| compound | case | theory | remark | 1D effective phonon energy ħΩ, charge -1, -1/-2 CCD [meV] | E_rel (q = -2, from the q = -1 geometry) [eV] | Huang–Rhys factor on the q = -2 potential energy surface, starting from the q = -1 structure | 1D effective phonon energy ħΩ, charge -2, -1/-2 CCD [meV] | PL band width W(0 K) for electron capture by the -1 state [eV] |
|---|---|---|---|---|---|---|---|---|
| monoclinic HfO2 | Lu_{Hf}-In_{Hf} associate, total magnetic moment 1 μB for q = -1 and 0 μB for q = -2, metastable configuration at q = -2 | r²SCAN | one charge is never the lowest (negative U); the pair isn't bound at some charges; such values missed their lab check | 18 | 0.73 | 19 | 29 | 0.49 |